## Hf₂Ni₄Si₄Zr (C2/m, No. 12), neutral nickel antisite on the silicon site (9-fold site), 33-atom simulation cell
r2SCAN-L results
N(E) within ~0.4 eV of EF: 0.498 states/eV per atom

## Ca₂CuP₂Pd (P-6m2, No. 187), magnesium-on-calcium substitution, 1/18 substitution
optB88-vdW results
N(E) within ~0.4 eV of EF: 0.217 states/eV per atom

## CN₄Y₅ (11-20) (R-3m, No. 166), slab thickness = 6.9 Å
GGA-PBEsol results
vacuum work function: 2.8 eV

## AgSn2Bi (Cmcm)
HSE results
remark: doubtful: it includes the strain energy of another functional's geometry
E_f: 0.1 eV per atom

## Ba₂BiCaO₆ (R-3, No. 148), cadmium-on-calcium substitution, 1/4 substitution
OFR2 results
remark: doubtful: it includes the strain energy of another functional's geometry
substitution energy: 4.0 eV

## Al₃Hf₂W (R-3m, No. 166)
HSE results
calculated energy band gap: 0.0 eV

## CoSiSr (100) (P4/nmm, No. 129), slab thickness = 3.9 Å
PBEsol+DMFT results
maximum long-time d-shell magnetic moment in the paramagnetic phase: 0.174 μ_B
largest instantaneous d-shell magnetic moment: 1.341 μ_B
QP mass enhancement: 1.175

## K₂O₆SnTa (Fm-3m, No. 225), germanium-on-tin substitution, 1/4 substitution
vdW-DF-cx results
N(E) within ~0.4 eV of EF: 0.463 states/eV per atom

## BaO₆Ru₂Sr (Imm2, No. 44)
r²SCAN results
N(E) within ~0.4 eV of EF: 0.299 states/eV per atom
spin polarisation in the vicinity of the Fermi level: -69.26 %
largest local spin magnetic moment μ_spin: 1.408 μ_B
enthalpy of mixing ΔH_mix from the Imma end members SrRuO₃ and BaRuO₃: 11.99 meV per atom

## La₂RuSi (11-20) (R3m, No. 160), slab thickness = 8.4 Å
r2SCAN+SOC results
vacuum work function: 3.0 eV

## AsPtSr (110) (I4₁md, No. 109), slab thickness = 13.6 Å
HSE results
remark: doubtful: it includes the strain energy of another functional's geometry
surface energy: 0.8 J/m^2

## KLiS (11-20) (P6₃/mmc, No. 194), slab thickness = 6.2 Å
DFT-LDA results
EA: 2.4 eV

## SeZn (C222, No. 21)
GGA-PBEsol results
onset energy of strong light absorption (abs. coeff. 10/μm): 2.762 eV
reflectance R at λ = 589 nm: 32.27 %
RI at 589 nm: 3.614
589 nm extinction coefficient: 0.230
RI at 193 nm: 1.565
193 nm extinction coefficient: 2.248
measured: SeZn (cubic, F-43m): refractive index 2.6 (single crystal, at 633 nm)

## F₃Ir₂O₂ (001) (C2/c, No. 15), slab thickness = 10.8 Å
DFT-LDA results
vacuum work function: 6.2 eV

## CoFePd₂ (I4/mmm, No. 139)
GGA-PBEsol results
bulk elastic modulus: 205 GPa

## Al₂InP₂Sb (Imm2, No. 44)
PBEsol+D3(BJ) results
mh* (harmonic average over directions): 0.300 mₑ